{"formula": "a-InGaZnO4", "case": "Ga atom (bonded to 4 O; 2.84 Å from the defect) at an O vacancy (charge 0; the missing O was bonded to 2 Ga and 1 Zn; nearest metals Ga at 1.1 Å, Zn at 2.1 Å, Ga at 2.8 Å, Ga at 3.0 Å and Ga at 3.2 Å)", "xc": "LAK on r2SCAN geometries", "remark": "such values missed their lab check; a learned potential made the glass", "quadrupole coupling C_Q of ⁷¹Ga [MHz]": 29.7}